DFT results

With ωB97X-D3(BJ), we obtain for the pre-reaction complex of the gas-phase protolysis GeH₂(OH)₂ + H₂O → GeH(OH)₃ + H₂ (singlet) a Ge-H distance (bond that the reaction breaks) of 1.53 Å, a Ge-H Mayer bond order (bond that the reaction breaks) of 0.94, a H-O distance (bond that the reaction breaks) of 0.97 Å, a H-O Mayer bond order (bond that the reaction breaks) of 0.97, a Ge-O distance (bond that the reaction forms) of 3.20 Å and a Ge-O Mayer bond order (bond that the reaction forms) of 0.05.